Simulation summary

r²SCAN+rVV10 predicts that HfS2(0001) [P-3m1] with a TaN(100) [Fm-3m] overlayer (remark: this method failed a lab check: work of separation) has a W_sep of 1.28 J m⁻².